Calculated properties

When 6-atom W cluster on the clean buckled-dimer Si(100)-p(2×2) surface (most stable structure located, not reacted with the substrate) is calculated with PBEsol (remark: the same calculation in r2SCAN+rVV10 missed its lab check; may include a change of the surface itself; an atom lies within the surface; rests on an intact structure that is metastable against reacting with the surface), the E_b/n relative to isolated adatoms (positive = attractive) is 0.96 eV.
When Mo_2 adsorbed on TMS-functionalized α-cristobalite SiO2(101) (2.4 O-TMS and 2.4 OH groups per nm²) (most stable structure located, not reacted with the substrate) is calculated with HSE06+D3(BJ)//r²SCAN+rVV10 (remark: the same calculation in r2SCAN+rVV10 missed its lab check; an atom lies within the surface; may include a change of the surface itself; rests on an intact structure that is metastable against reacting with the surface), the E_b/n relative to isolated adatoms (positive = attractive) is 1.13 eV and the energy to remove one atom from the cluster as an isolated adatom is 2.27 eV.
When W_3/TiN(100) (clean surface) (most stable structure located, not reacted with the substrate) is calculated with RPBE (remark: the same calculation in r2SCAN+rVV10 missed its lab check), the E_b/n relative to isolated adatoms (positive = attractive) is 1.75 eV, the energy to remove one atom from the cluster as an isolated adatom is 2.42 eV, the energy per metal atom referenced to the bulk phase of the metal is 3.12 eV and the per-atom atomization energy of the supported cluster, to free atoms and the bare surface is 4.53 eV.